KNa2GdBr6 (P21) / r2SCAN+rVV10 (remark: the magnetic order is undecided) / magnetic moment 0.70 μ_B/atom
ZnMn3Fe2O8 (Imm2, no. 44) / r2SCAN+U / magnetic moment 0.36 μ_B/atom
RbAgTe (Pmma, no. 51) / r2SCAN meta-GGA / magnetic moment 0.00 μ_B/atom
Li9SbAs2 (R-3m) / HSE06 hybrid DFT / magnetic moment 0.00 μ_B/atom
CaPtZn (F-43m, no. 216) / r2SCAN meta-GGA / magnetic moment 0.00 μ_B/atom
Ba2AuAs (Fm-3m, no. 225) / r2SCAN meta-GGA / magnetic moment 0.00 μ_B/atom
CoCrN2 (P-4m2, no. 115) / r2SCAN meta-GGA / magnetic moment 0.21 μ_B/atom
Li4UZrN4 (C2/m, no. 12) / r2SCAN meta-GGA / magnetic moment 0.00 μ_B/atom